A Ga atom (bonded to 4 O at 1.80 to 1.90 Å) in amorphous InGaZnO4 (defect-free, quenched sample 2) was studied in r²SCAN with semicore states (remark: such values missed their lab check; a learned potential made the glass), where its quadrupole coupling C_Q of ⁷¹Ga equals 18.4 MHz.